Simulation summary

Calculations on Ba on Hf's site next to C on O's site in monoclinic HfO2 (P21/c) (charge +1, spin 1/2, on the O site with 3 Hf at a mean 2.08 Å, about C1 symmetry, nucleus: Ba with 8 O at 2.37 to 3.33 Å, part of the defect, 3.08 Å from the atom with the most spin) with hybrid DFT (HSE06) (remark: this charge is never the stable one; the isotropic part lacks core polarization) yield a principal ¹³⁷Ba hyperfine value (smallest in size) of 5.76 MHz, a principal ¹³⁷Ba hyperfine value (middle in size) of 6.16 MHz and a principal ¹³⁷Ba hyperfine value (largest in size) of 23.7 MHz.